[optB88-vdW] tetragonal Zr2Si [#140]: electronic density of states near the Fermi level (within about 0.2 eV) = 0.540 states/eV per atom
[TM] orthorhombic LaIrSi2 [#63]: electronic density of states near the Fermi level (within about 0.2 eV) = 0.534 states/eV per atom
[PBEsol] monoclinic Mo2Ir3Co3 [#6], +1% [100] uniaxial strain: electronic density of states near the Fermi level (within about 0.2 eV) = 0.821 states/eV per atom, spin polarization near E_F = 6.71 %, maximum site-projected spin moment = 0.593 Bohr magnetons, strain energy per atom = 1.637 meV per atom, σ_uniaxial (tensile > 0) = 4.153 GPa
[r²SCAN] monoclinic VFe2S4 [#8] (remark: doubtful: the cells may be in different spin or electronic states, so their differences needn't come from the stated change): electronic density of states near the Fermi level (within about 0.2 eV) = 0.604 states/eV per atom